{"compound": "Pb₅SnS₄Se₂", "space_group": "C2/m", "system": "ε = +3% along [010], all other strain components zero", "method": "PBE", "remark": "doubtful: the gap is so narrow that the bands may be inverted", "average electron effective mass [m_0]": 0.14}
{"compound": "InGa2Al3P6", "space_group": "Pm", "system": "+1.5% biaxial strain in the (010) plane, other dimensions held", "method": "GLLB-SC", "remark": "doubtful", "average electron effective mass [m_0]": 0.41}
{"compound": "SiO₂", "space_group": "P6₂22", "system": "+2.25% shear, axes [1-100] and [11-20]", "method": "PBEsol", "average electron effective mass [m_0]": 0.53, "observed": "SiO2 (amorphous): electron mass 0.5 m_e (film, tunnelling effective mass, thermally grown thin oxide, Fowler-Nordheim tunnelling)"}
{"compound": "CdMg5S6", "space_group": "Cmm2", "method": "rev-vdW-DF2", "remark": "doubtful: the gap is so narrow that the bands may be inverted", "average electron effective mass [m_0]": 0.37}
{"compound": "CdMgC₂S₆", "space_group": "R-3", "system": "(0001) plane strained biaxially by +1%, remaining dimensions unchanged", "method": "revTPSS", "average electron effective mass [m_0]": 0.52}
{"compound": "InBN₂", "space_group": "P3m1", "method": "SCAN", "average electron effective mass [m_0]": 0.19}
{"compound": "Bi₂GaInS₆", "space_group": "P-6m2", "system": "+3% uniaxial deformation along [0001]", "method": "PBEsol", "average electron effective mass [m_0]": 0.46}
{"compound": "SnSiO₄", "space_group": "Pmma", "system": "with the lattice vectors of GeSiO₄", "method": "r²SCAN", "average electron effective mass [m_0]": 0.62}